1. Zn$_{4}$Ag$_{3}$MgBa$_{2}$ (P$\bar{4}$m2): MGGAC density of states N(E) averaged over approximately E$_{F}$ ± 0.4 eV 0.568 states/eV per atom
2. VW5N6 (P-6m2), C substituting for N (site 1 of 3), 1 in 24: HSE03 density of states N(E) averaged over approximately E$_{F}$ ± 0.4 eV 0.421 states/eV per atom
3. Sn$_{2}$Zn$_{3}$Pt$_{2}$ (P6$_{3}$/mmc): WC density of states N(E) averaged over approximately E$_{F}$ ± 0.4 eV 0.269 states/eV per atom
4. TiHf$_{3}$C$_{2}$S$_{2}$ (P3m1), N atom occupying a C lattice site (NC) (next to 3 Hf and 3 Ti), 1 in 8: HSE12 density of states N(E) averaged over approximately E$_{F}$ ± 0.4 eV 0.195 states/eV per atom